{"formula": "SiS2", "sg": "P42/nmc", "xc": "full matrix elements in PBEsol, on HSE06's bands", "μp (full-matrix-element calculation) [cm² V⁻¹ s⁻¹]": 16}
{"formula": "AgHoBaSe3", "sg": "Cmcm", "xc": "full matrix elements in PBEsol, on HSE06's bands", "μp (full-matrix-element calculation) [cm² V⁻¹ s⁻¹]": 35}
{"formula": "ordered In1.5Al0.5O3", "sg": "R-3", "xc": "full matrix elements in PBEsol, on HSE06's bands", "μp (full-matrix-element calculation) [cm² V⁻¹ s⁻¹]": 3}
{"formula": "SnPtS", "sg": "P213", "xc": "full matrix elements in PBEsol, on HSE06's bands", "μp (full-matrix-element calculation) [cm² V⁻¹ s⁻¹]": 320}
{"formula": "ZnMg2P2", "sg": "P3m1", "xc": "full matrix elements in PBEsol, on HSE06's bands", "μp (full-matrix-element calculation) [cm² V⁻¹ s⁻¹]": 76}
{"formula": "Sn2O3", "sg": "R-3", "xc": "full matrix elements in PBEsol, on HSE06's bands", "μp (full-matrix-element calculation) [cm² V⁻¹ s⁻¹]": 63}
{"formula": "uzonite (As4S5)", "xc": "full matrix elements in PBEsol, on HSE06's bands", "μp (full-matrix-element calculation) [cm² V⁻¹ s⁻¹]": 6}
{"formula": "ilmenite KSbO3", "xc": "full matrix elements in PBEsol, on HSE06's bands", "μp (full-matrix-element calculation) [cm² V⁻¹ s⁻¹]": 1}